First-principles data

Sn4AsSbBr2 [P2/m]
functional: DFT-r2SCAN
density: 5.679 g/cc
mean nearest-neighbour (NN) spacing: 3.020 angstrom
length of lattice vector a: 7.549 angstrom
lattice parameter b: 4.372 angstrom
c lattice constant: 7.790 angstrom
conventional unit cell angle β: 109.0 degrees